Simulation summary

ZrHfS2Se2, sheet | DFT (PBEsol) | CBM depth below vacuum: 5.35 eV